Calculated properties

LDA run on Hf1 O6 Sn1 Sr2 [P4/mmm, tetragonal] finished: calculated smallest direct gap = 3.954 eV
PW91 run on GeSiO4 [I-4] finished: volume = 15.9 Å³ per atom
GGA-PBEsol run on AgPt2AsO4 [Immm] finished: volume = 12.5 Å³ per atom
RPBE run on Mg3 O4 Zn1 [Pm-3m, cubic], +2.4% shear, axes [001] and [110] finished: energy relative to the unstrained cell = 2.128 meV/atom, shear stress = 2.893 GPa
GGA-PBE run on Li1 Pb1 Si1 [P63/mmc, hexagonal] (remark: doubtful) finished: density of states within about 0.2 eV of the Fermi level = 0.415 states/eV per atom
GGA-PBEsol run on Ga1 In1 Sc2 Se6 [R3, rhombohedral] finished: calculated smallest direct gap = 0.444 eV
GGA-PBE run on As1 Ba3 O8 P1 [R3m, rhombohedral], uniaxial [0001] strain of +3% finished: hole mass (harmonic mean over directions) = 2.935 m_e, energy relative to the unstrained cell = 3.831 meV/atom, uniaxial stress, positive in tension = 2.667 GPa
GGA-PBE run on Al2 As1 Sb1 [R3m, rhombohedral], (10-10) biaxial strain, ε = +0.8% finished: calculated smallest direct gap = 0.268 eV